With transition-state theory on rev-vdW-DF2//r²SCAN+rVV10, we obtain for the reaction Hf(NEtMe)4 → C12H31HfN4* + H* (by C-H scission; Hf(NEtMe)4 = tetrakis(ethylmethylamido)hafnium) at a full inhibitor layer of acetylacetone (enol) (bound by Hacac → C5H7O2* + ½ H2; 2.7 per nm²) on clean (110) surface of tungsten (1.48 nm² cell, gas at 10 Pa) (remark: not checked against measurements; with estimated vibrations) an Arrhenius activation energy at 250 °C, relative to the adsorbed state of 1.93 eV, a log10(k/s⁻¹) from the adsorbed state at 250 °C of -9.2 and a base-10 logarithm of the reactive sticking coefficient, 250 °C of -23.6.

With transition-state theory on optB88-vdW//r²SCAN+rVV10, we obtain for the reaction O-H* + Mo(PhEt)2 → O-Mo(PhEt)(PhEt·H)* (Mo(PhEt)2 = bis(ethylbenzene)molybdenum) on amorphous SiO2 with 4.1 OH per nm² (1.45 nm² cell, gas at 10 Pa) (remark: r2SCAN+rVV10 missed its lab check on sticking probabilities; a lower path may exist; an approximate top, which may be no true saddle; one patch of a glass that a learned potential made; the slab has a lower form) an Arrhenius activation energy at 250 °C, relative to the adsorbed state of 0.93 eV, a log10(k/s⁻¹) from the adsorbed state at 250 °C of 3.8, a log10 of the rate constant of the reverse reaction in s⁻¹ at 250 °C of 4.3 and a log10 of the forward turnover frequency in s⁻¹ at 250 °C, neglecting the reverse reaction of 2.1.

With transition-state theory on rev-vdW-DF2//r²SCAN+rVV10, we obtain for the reaction O-H* + Hf(MeCp)2Me(OMe) → O-Hf(MeCp)2(OMe)* + CH4 (Hf(MeCp)2Me(OMe) = methoxo(methyl)bis(methylcyclopentadienyl)hafnium) at a full inhibitor layer of butylphosphonic acid (bound by BuPO3H2 + OH* → PC4H10O3* + H2O; 3.3 per nm²), less one molecule per cell, on non-crystalline HfO2 with 6.7 surface OH groups per square nanometer (1.19 nm² cell, gas at 10 Pa) (remark: not checked against measurements; an unconfirmed saddle; one patch of a glass that a learned potential made; with estimated vibrations) an Arrhenius activation energy at 250 °C, relative to the adsorbed state of 0.92 eV, a log10(k/s⁻¹) from the adsorbed state at 250 °C of 2.6 and a base-10 logarithm of the reactive sticking coefficient, 250 °C of -6.2.

Calculations on the reaction FC6H4NH2 → C6H5FN* + H* (by C-H scission) on bare Ru(0001) (1.01 nm² cell, gas at 10 Pa) with transition-state theory on rev-vdW-DF2//r²SCAN+rVV10 (remark: this method missed its lab check on sticking probabilities) yield an Arrhenius activation energy at 250 °C, relative to the adsorbed state of 0.75 eV, a log10(k/s⁻¹) from the adsorbed state at 250 °C of 6.0, a log10 of the rate constant of the reverse reaction in s⁻¹ at 250 °C of 7.8 and a base-10 logarithm of the reactive sticking coefficient, 250 °C of 0.0.

With transition-state theory on rev-vdW-DF2//r²SCAN+rVV10, we obtain for the reaction C4H12NSi* + H2 → C4H13NSi + H* at a full inhibitor layer of bis(dimethylamino)dimethylsilane (bound by SiMe2(NMe2)2 → SiC4H12N* + C2H6N*; 1.1 per nm²) on clean (100)-oriented TiN surface (1.78 nm² cell, gas at 10 Pa) (remark: r2SCAN+rVV10 missed its lab check on layers' densities and losses; its electronic state is in doubt; other bonds change too) an Arrhenius activation energy at 250 °C, relative to the adsorbed state of 2.27 eV, a log10(k/s⁻¹) from the adsorbed state at 250 °C of -8.7, a log10 of the rate constant of the reverse reaction in s⁻¹ at 250 °C of -1.1, an activation energy from the local Arrhenius slope for gaseous product desorption at 250 °C of 0.92 eV, a log10 of the desorption rate constant of the gaseous product in s⁻¹ at 250 °C of 10.0 and a base-10 logarithm of the reactive sticking coefficient, 250 °C of -24.6.

Calculations on the reaction Ru(tmm)(CO)3 → Ru(tmm)(CO)2* + CO* (Ru(tmm)(CO)3 = tricarbonyl(trimethylenemethane)ruthenium) at a full inhibitor layer of 1,3-dimethylimidazol-2-ylidene (bound by IMe → C5H7N2* + ½ H2; 3.4 per nm²) on clean (111) surface of copper (1.48 nm² cell, gas at 10 Pa) with transition-state theory on optB88-vdW//r²SCAN+rVV10 (remark: not checked against measurements; an unconfirmed saddle; with estimated vibrations) yield an Arrhenius activation energy at 250 °C, relative to the adsorbed state of 1.57 eV, a log10(k/s⁻¹) from the adsorbed state at 250 °C of -2.1, a log10 of the rate constant of the reverse reaction in s⁻¹ at 250 °C of 0.6 and a base-10 logarithm of the reactive sticking coefficient, 250 °C of -15.6.

Calculations on the reaction [C6H6N]* + WCl5 → Cl* + [C6H6N]WCl4 at a full inhibitor layer of aniline (bound by aniline + OH* → C6H6N* + H2O; 4.5 per nm²), less one molecule per cell, on non-crystalline Al2O3 with 7.2 surface OH groups per square nanometer (1.11 nm² cell, gas at 10 Pa) with transition-state theory on optB88-vdW//r²SCAN+rVV10 (remark: not checked against measurements; one patch of a glass that a learned potential made; the slab has a lower form; with estimated vibrations) yield an Arrhenius activation energy at 400 °C, relative to the adsorbed state of 0.53 eV, a log10(k/s⁻¹) from the adsorbed state at 400 °C of 6.9 and a base-10 logarithm of the reactive sticking coefficient, 400 °C of -4.8.

Calculations on the reaction N-H* + HfCp2Me2 → N-Hf(C5H5)2Me* + CH4 (HfCp2Me2 = bis(cyclopentadienyl)dimethylhafnium) on amorphous Si3N4 with 4.3 NH2 and 4.3 NH per nm² (1.16 nm² cell, gas at 10 Pa) with transition-state theory on rev-vdW-DF2//r²SCAN+rVV10 (remark: this method missed its lab check on sticking probabilities; its edge-sharing tetrahedra may be unusually reactive; one patch of a glass that a learned potential made; the slab has a lower form) yield an Arrhenius activation energy at 250 °C, relative to the adsorbed state of 0.84 eV, a log10(k/s⁻¹) from the adsorbed state at 250 °C of 2.7, a log10 of the rate constant of the reverse reaction in s⁻¹ at 250 °C of -8.6 and a base-10 logarithm of the reactive sticking coefficient, 250 °C of -9.0.